With HSE06-D3//r²SCAN+rVV10, we obtain for BCl3/GaN(10-10)-(OH,H) with one OH on every top Ga and one H on every top N (coverage 1.01 per nm², reacted: split into BOHCl2 (with OH from the surface, unbound) and Cl (on Ga), 1 B-Cl bond opened) (remark: not checked against measurements; other products may be lower) a reactive chemisorption energy, gas-phase reference (negative = exothermic) of -2.03 eV.

Calculations on ClF3 adsorbed on hydroxylated monoclinic HfO2(001), with 7.6 bridging OH per nm² (coverage 0.95 per nm², reacted: split into F2Cl (on Hf and O) and F (on Hf), 1 Cl-F bond opened) with r²SCAN+rVV10 (remark: not checked against measurements; other products may be lower) yield a reactive chemisorption energy, gas-phase reference (negative = exothermic) of -2.69 eV.

With rev-vdW-DF2//r²SCAN+rVV10, we obtain for Si2H6 adsorbed on fluorinated rutile SnO2(110) with 4.7 terminal and 4.7 bridging F per nm² (coverage 0.78 per nm², reacted: split into SiH2F (with F from the surface, on F) and SiH4 (unbound), 1 Si-H and 1 Si-Si bonds opened and 1 Si-H bond formed) (remark: not checked against measurements; electrons probably enter the slab's conduction band, so it's sensitive to the cell and method; depends on the slab's thickness; other products may be lower) a reactive chemisorption energy, gas-phase reference (negative = exothermic) of -2.80 eV.

Calculations on ClF3 on clean β-Si3N4(0001) (coverage 0.67 per nm², reacted: split into Cl (on N) and 3 × F (on Si), 3 Cl-F bonds opened) with ωB97M-V//r²SCAN+rVV10 (remark: not checked against measurements; its spin isn't that in which it was relaxed; the surface is metastable, as it has a lower form) yield a reactive chemisorption energy, gas-phase reference (negative = exothermic) of -12.73 eV.